DFT results

## gaseous VO2, name: vanadium dioxide
ωB97M-V//ωB97X-D3(BJ) results
change in cation energy upon geometry optimization from the neutral structure: -0.51 eV

## EtI adsorbed on amorphous HfO2 with 6.7 OH per nm², 0.84 intact molecules per nm²
r²SCAN+rVV10 results
remark: one small patch, and a learned potential made the glass
shortest I_ads–Hf_surf bond distance: 3.52 Å
largest Δr(I–C) upon adsorption: 0.017 Å
largest Δr(C–H) upon adsorption: 0.006 Å
largest C-C bond length change, adsorbed minus free molecule: -0.003 Å